Calculated properties

Task: estimate the harmonic transition-state theory on optB88-vdW//rev-vdW-DF2 result for the reaction CH3C(CH2)N* → CH3CN* + CH2* on Si-terminated CoSi2(111) precovered with 5.4 N per nm² (1.12 nm² cell) (remark: the same calculation in rev-vdW-DF2 missed its lab check on clean surfaces' barriers; the surface itself rearranges; the layer has a lower arrangement that the search missed; the barrier may be too high, as the path starts above the reactants' lowest state; may include a further rebuilding of the surface; the layer is metastable).
Answer: log10 of the forward rate constant in s⁻¹ at 200 °C -13.5, log10 of the forward rate constant in s⁻¹ at 300 °C -8.9 and log10 of the forward rate constant in s⁻¹ at 400 °C -5.6

Task: estimate the harmonic transition-state theory on r2SCAN+rVV10//rev-vdW-DF2 result for CH3CH2I(ads) → C2H5(ads) + I(ads) on Ru(0001) at a F precoverage of 11.8 nm⁻² (cell cross-section 1.02 nm^2) (remark: the same calculation in rev-vdW-DF2 missed its lab check on clean surfaces' barriers; the barrier may be far too high, as the path may not begin at the reactant's lowest pose; only an estimate, as no saddle converged).
Answer: log10 of the forward rate constant in s⁻¹ at 200 °C -5.8, log10 of the forward rate constant in s⁻¹ at 300 °C -2.6, log10 of the forward rate constant in s⁻¹ at 400 °C -0.3 and log10 of the reactive sticking probability at 300 °C, assuming no blocking by the layer -7.4

Task: estimate the harmonic transition-state theory on rev-vdW-DF2 result for the decomposition of surface-bound Ir(CH2CHCH2)(CO)3 to surface-bound Ir(CH2CCH2)(CO)3 and H on Ir(211) with 7.7 coadsorbed NH per nm² (cell cross-section 1.82 nm^2) (remark: this method missed its lab check on clean surfaces' barriers; an adsorbed state may be short-lived; it may split as it lands; the barrier may be far too high, as the path may not begin at the reactant's lowest pose; may be too fast, as any rise to the separated fragments isn't counted).
Answer: log10 of the forward rate constant in s⁻¹ at 200 °C 8.0, log10 of the forward rate constant in s⁻¹ at 300 °C 8.9 and log10 of the forward rate constant in s⁻¹ at 400 °C 9.5

Task: estimate the harmonic transition-state theory on RPBE//rev-vdW-DF2 result for AlCl3* → AlCl2* + Cl*, Al/Ni-terminated NiAl(110), 1.2 iPr-dad nm⁻² precoverage (1.64 nm² cell, iPr-dad: 1,4-diisopropyl-1,4-diazabutadiene) (remark: may be too fast, as any rise to the separated fragments isn't counted).
Answer: log10 of the forward rate constant in s⁻¹ at 200 °C 9.7, log10 of the forward rate constant in s⁻¹ at 300 °C 10.3, log10 of the forward rate constant in s⁻¹ at 400 °C 10.7 and log10 of the reactive sticking probability at 300 °C, assuming no blocking by the layer -1.2

Task: estimate the harmonic transition-state theory on RPBE//rev-vdW-DF2 result for the reaction AlH2(EtCp)* → AlH(EtCp)* + H* on Al-terminated Ni2Al3(10-11) (remark: an adsorbate's ring lies on the surface, and has nearly left its metal).
Answer: log10 of the forward rate constant in s⁻¹ at 200 °C 13.0, log10 of the forward rate constant in s⁻¹ at 300 °C 13.1 and log10 of the forward rate constant in s⁻¹ at 400 °C 13.1

Task: estimate the harmonic transition-state theory on optB88-vdW//rev-vdW-DF2 result for I elimination from adsorbed cyclo[CH(SiI3)CHCHCHCH] to cyclo[CH(SiI2)CHCHCHCH]* and I* on the NiSi(010) surface terminated by both Ni and Si (axes b < a < c) (remark: the same calculation in rev-vdW-DF2 missed its lab check on barriers).
Answer: log10 of the forward rate constant in s⁻¹ at 200 °C 8.8, log10 of the forward rate constant in s⁻¹ at 300 °C 9.5, log10 of the forward rate constant in s⁻¹ at 400 °C 10.0 and log10 of the reactive sticking probability at 300 °C 0.0

Q: What does harmonic transition-state theory on RPBE//rev-vdW-DF2 give for Al(CH3)2* + WBr5* → Al(CH3)2Br* + WBr4* on W(110) (remark: the saddle is mainly another motion than the bond's breaking; a reactant or product has no intact minimum; further bonds break past the saddle)?
A: The lg(kf/s⁻¹) at 200 °C, site-normalised, unit coverages is 9.0, the lg(kf/s⁻¹) at 300 °C, site-normalised, unit coverages is 9.6 and the lg(kf/s⁻¹) at 400 °C, site-normalised, unit coverages is 10.0.

Task: estimate the harmonic transition-state theory on optB88-vdW//rev-vdW-DF2 result for the reaction Si2Cl6* → 2 SiCl3* on Co/Si-terminated CoSi(100) precovered with 1.3 iPr-amd per nm² (1.56 nm² cell, iPr-amd: N,N'-diisopropylacetamidinate) (remark: the same calculation in rev-vdW-DF2 missed its lab check on clean surfaces' barriers; only an estimate, as no saddle converged; may be too fast, as any rise to the separated fragments isn't counted).
Answer: log10 of the forward rate constant in s⁻¹ at 200 °C 6.0, log10 of the forward rate constant in s⁻¹ at 300 °C 7.1, log10 of the forward rate constant in s⁻¹ at 400 °C 7.9 and log10 of the reactive sticking probability at 300 °C, assuming no blocking by the layer 0.0

Q: What does harmonic transition-state theory on optB88-vdW//rev-vdW-DF2 give for the reaction Hf(NH3)Cp2Cl2* → Hf(NH3)Cp2Cl* + Cl* on Hf/N-terminated HfN(100) (remark: the same calculation in rev-vdW-DF2 missed its lab check on barriers; no saddle, as the path falls straight to the products)?
A: The log10 of the forward rate constant in s⁻¹ at 200 °C is 9.6, the log10 of the forward rate constant in s⁻¹ at 300 °C is 10.3, the log10 of the forward rate constant in s⁻¹ at 400 °C is 10.7 and the log10 of the reverse rate constant in s⁻¹ at 300 °C, per site at unit coverages is 5.8.

Q: What does harmonic transition-state theory on optB88-vdW//rev-vdW-DF2 give for the splitting of surface-bound SiH2Cl2 into adsorbed SiH2Cl and one chlorine adatom on the silicon-terminated (110) face of Mo3Si precovered with 14.8 fluorine atoms per square nanometer (cell cross-section 1.35 nm^2) (remark: the same calculation in rev-vdW-DF2 missed its lab check on clean surfaces' barriers; the surface itself rearranges; the layer rearranges into a lower form than its reference; it may split as it lands; the layer has a lower arrangement that the search missed; counts from the reactant's rearranged layer; the top may be too high, as its layer is in a higher form than the reactant's; may include a further rebuilding of the surface)?
A: The log10 of the forward rate constant in s⁻¹ at 200 °C is -14.6, the log10 of the forward rate constant in s⁻¹ at 300 °C is -10.0 and the log10 of the forward rate constant in s⁻¹ at 400 °C is -6.8.

Q: What does harmonic transition-state theory on rev-vdW-DF2 give for the bond-breaking step that turns adsorbed CH2CC into adsorbed CHCC plus hydrogen adatom on Al/Ru-terminated RuAl(110) (remark: this method missed its lab check on barriers)?
A: The log10 of the forward rate constant in s⁻¹ at 200 °C is 9.0, the log10 of the forward rate constant in s⁻¹ at 300 °C is 9.7, the log10 of the forward rate constant in s⁻¹ at 400 °C is 10.1 and the log10 of the reverse rate constant in s⁻¹ at 300 °C, per site at unit coverages is 7.3.

Task: estimate the harmonic transition-state theory on rev-vdW-DF2 result for the reaction Zr(CH3)2(Cp)* → Zr(CH3)2* + (Cp)* on Si-terminated ZrSi2(021) (axes c < a < b) (remark: this method missed its lab check on barriers; only an estimate, as no saddle converged).
Answer: log10 of the forward rate constant in s⁻¹ at 200 °C -7.5, log10 of the forward rate constant in s⁻¹ at 300 °C -3.9, log10 of the forward rate constant in s⁻¹ at 400 °C -1.4 and log10 of the reverse rate constant in s⁻¹ at 300 °C, per site at unit coverages 1.5

Q: What does harmonic transition-state theory on rev-vdW-DF2 give for HCOOH* → CHOH* + O* on Rh(111) with 2.5 Me-amd per nm² (1.57 nm² cell, Me-amd: N,N'-dimethylacetamidinate) (remark: this method missed its lab check on clean surfaces' barriers; the barrier may be too high, as the path starts above the reactants' lowest state)?
A: The log10 of the forward rate constant in s⁻¹ at 200 °C is 0.1, the log10 of the forward rate constant in s⁻¹ at 300 °C is 2.0, the log10 of the forward rate constant in s⁻¹ at 400 °C is 3.3 and the log10 of the reverse rate constant in s⁻¹ at 300 °C, per site at unit coverages is 5.0.

Task: estimate the harmonic transition-state theory on r2SCAN+rVV10//rev-vdW-DF2 result for the bond-breaking step that turns adsorbed CH3CH into adsorbed CH3C plus hydrogen adatom on Si/Ti-terminated Ti5Si3(0001) (remark: the same calculation in rev-vdW-DF2 missed its lab check on barriers; run without spin, with rev-vdW-DF2's change with spin added; the program warned about an electronic state).
Answer: log10 of the forward rate constant in s⁻¹ at 200 °C 8.7, log10 of the forward rate constant in s⁻¹ at 300 °C 9.4, log10 of the forward rate constant in s⁻¹ at 400 °C 9.9 and log10 of the reverse rate constant in s⁻¹ at 300 °C, per site at unit coverages -1.2

Task: estimate the harmonic transition-state theory on rev-vdW-DF2 result for the reaction NH3* + F* → NH2* + HF* on Mo/Si-terminated tetragonal MoSi2(110) (remark: this method missed its lab check on barriers).
Answer: lg(kf/s⁻¹) at 200 °C, site-normalised, unit coverages -0.7, lg(kf/s⁻¹) at 300 °C, site-normalised, unit coverages 1.5, lg(kf/s⁻¹) at 400 °C, site-normalised, unit coverages 3.0 and log10 of the reverse rate constant in s⁻¹ at 300 °C, per site at unit coverages 10.2

Q: What does harmonic transition-state theory on rev-vdW-DF2 give for the decomposition of surface-bound CH3OH to surface-bound CH2OH and H on Mo(321) with 9.0 coadsorbed CO per nm² (cell cross-section 1.11 nm^2) (remark: this method missed its lab check on clean surfaces' barriers; the layer has a lower arrangement that the search missed; the search may have missed a lower arrangement of the layer)?
A: The log10 of the forward rate constant in s⁻¹ at 200 °C is 0.9, the log10 of the forward rate constant in s⁻¹ at 300 °C is 2.9 and the log10 of the forward rate constant in s⁻¹ at 400 °C is 4.3.

Q: What does harmonic transition-state theory on rev-vdW-DF2 give for the surface reaction AlClI* → AlCl* + I* over θ-CuAl2(101) (Al/Cu termination) (remark: this method missed its lab check on barriers)?
A: The log10 of the forward rate constant in s⁻¹ at 200 °C is 9.8, the log10 of the forward rate constant in s⁻¹ at 300 °C is 10.3, the log10 of the forward rate constant in s⁻¹ at 400 °C is 10.6 and the log10 of the reverse rate constant in s⁻¹ at 300 °C, per site at unit coverages is 8.4.

Q: What does harmonic transition-state theory on rev-vdW-DF2 give for Al(CH3)I2* → AlI2* + CH3* on aluminum-terminated D0₂₃-phase ZrAl3(110) (remark: this method missed its lab check on barriers)?
A: The log10 of the forward rate constant in s⁻¹ at 200 °C is 12.2, the log10 of the forward rate constant in s⁻¹ at 300 °C is 12.3, the log10 of the forward rate constant in s⁻¹ at 400 °C is 12.3, the log10 of the reverse rate constant in s⁻¹ at 300 °C, per site at unit coverages is 11.3 and the log10 of the reactive sticking probability at 300 °C is 0.0.

Q: What does harmonic transition-state theory on RPBE//rev-vdW-DF2 give for the reaction PtF6* + Si* → PtF5* + SiF* on the Pt(111) surface (remark: the saddle is only one stage's, and another may be higher; a lower minimum lies just before the saddle; DFT didn't follow the whole path)?
A: The lg(kf/s⁻¹) at 200 °C, site-normalised, unit coverages is 12.2, the lg(kf/s⁻¹) at 300 °C, site-normalised, unit coverages is 12.2 and the lg(kf/s⁻¹) at 400 °C, site-normalised, unit coverages is 12.3.

Task: estimate the harmonic transition-state theory on RPBE//rev-vdW-DF2 result for the elementary step N(CH3)3* → CH3N(CH2)CH3* + H* on the Al/Cu-terminated η2-CuAl(001) surface, with cell axes ordered b < c < a.
Answer: log10 of the forward rate constant in s⁻¹ at 200 °C -3.3, log10 of the forward rate constant in s⁻¹ at 300 °C -0.6, log10 of the forward rate constant in s⁻¹ at 400 °C 1.4, log10 of the reverse rate constant in s⁻¹ at 300 °C, per site at unit coverages -0.3 and log10 of the reactive sticking probability at 300 °C -14.6

Q: What does harmonic transition-state theory on RPBE//rev-vdW-DF2 give for the reaction MoOBr* → MoBr* + O* on Mo/N-terminated β-Mo2N(001)?
A: The log10 of the forward rate constant in s⁻¹ at 200 °C is -4.9, the log10 of the forward rate constant in s⁻¹ at 300 °C is -1.8, the log10 of the forward rate constant in s⁻¹ at 400 °C is 0.4 and the log10 of the reverse rate constant in s⁻¹ at 300 °C, per site at unit coverages is 7.7.

Task: estimate the harmonic transition-state theory on optB88-vdW//rev-vdW-DF2 result for surface step Ta(N(CH3)2)4(NH2)* → Ta(N(CH3)2)3(NH2)* + N(CH3)2*, ε-TaN(10-11), N termination (remark: the same calculation in rev-vdW-DF2 missed its lab check on barriers).
Answer: log10 of the forward rate constant in s⁻¹ at 200 °C 8.0, log10 of the forward rate constant in s⁻¹ at 300 °C 8.8, log10 of the forward rate constant in s⁻¹ at 400 °C 9.4 and log10 of the reverse rate constant in s⁻¹ at 300 °C, per site at unit coverages -11.3

Task: estimate the harmonic transition-state theory on r2SCAN+rVV10//rev-vdW-DF2 result for the reaction Rh(CH2CHCH2)(CO)2* → Rh(CH2CHCH)(CO)2* + H* on Si-terminated MnP-type RhSi(011) (axes b < a < c) precovered with 3.8 CH2CHCH2 per nm² (cell cross-section 1.58 nm^2) (remark: the same calculation in rev-vdW-DF2 missed its lab check on clean surfaces' barriers; the layer has a lower arrangement that the search missed; the barrier may be far too high, as the path may not begin at the reactant's lowest pose; the barrier may be too low, as DFT didn't follow the whole path; may be too fast, as any rise to the separated fragments isn't counted).
Answer: log10 of the forward rate constant in s⁻¹ at 200 °C 0.7, log10 of the forward rate constant in s⁻¹ at 300 °C 3.1 and log10 of the forward rate constant in s⁻¹ at 400 °C 4.9

Q: What does harmonic transition-state theory on rev-vdW-DF2 give for the reaction TiCpCl3* → Ti(cyclo[CCHCHCHCH])Cl3* + H* on Si-terminated C54-TiSi2(111) precovered with 3.3 (Cp) per nm² (cell cross-section 1.82 nm^2) (remark: this method missed its lab check on clean surfaces' barriers; a lower path may have been missed; may be too fast, as any rise to the separated fragments isn't counted)?
A: The log10 of the forward rate constant in s⁻¹ at 200 °C is -5.0, the log10 of the forward rate constant in s⁻¹ at 300 °C is -2.0, the log10 of the forward rate constant in s⁻¹ at 400 °C is 0.0 and the log10 of the reactive sticking probability at 300 °C, assuming no blocking by the layer is -14.0.